crystal, space group, method, result
Ag₅CuBi₂, Pm, GGA-PBEsol, ΔEf 0.09 eV per atom
Li₂FeCoP₂, P-4m2, PET-OMat-S (machine-learned potential), bulk modulus B0 82 GPa